Computed values

transition-state theory on rev-vdW-DF2//r2SCAN+rVV10 run on amorphous SiO2 surface with an OH density of 4.1 nm⁻², reaction O-H* + B2H6 → O-BH2* + BH3* + H2 (with further changes of bonds), at a gas pressure of 10 Pa, in a 1.45 nm² simulation cell (remark: not checked against measurements; one patch of a glass that a learned potential made; other bonds change too; the slab has a lower form) finished: Arrhenius activation energy for product desorption into the gas phase at 250 °C = 0.04 eV, common logarithm of k_des in s⁻¹ for the volatile product at 250 °C = 12.0